{"compound": "CH3CCHCCH on the Co/Si-terminated (100) surface of CoSi", "method": "r2SCAN+rVV10//rev-vdW-DF2", "remark": "the same calculation in rev-vdW-DF2 missed its lab check; the slab's lower magnetic state isn't used", "formation energy (against CH4(g) and H2(g)) [eV]": 5.03}
{"compound": "CH3NCH2CH2N adsorbed on Al/Ni-terminated NiAl(110)", "method": "rev-vdW-DF2", "remark": "this method missed its lab check", "formation energy (against CH4(g), NH3(g) and H2(g)) [eV]": 2.57}